Computed values

When trigonal MgHg2Zn3Se6 (P3m1) is calculated with DFT (PBEsol), the lowest zone-centre optic mode frequency (negative when imaginary) is 17.94 cm-1, the average lattice thermal conductivity at 300 K is 1.811 W/mK, the κ_ph(300 K) perpendicular to the c axis is 2.281 W/mK and the orientation-averaged phonon thermal conductivity at 300 K for isotopically pure material is 1.847 W/mK.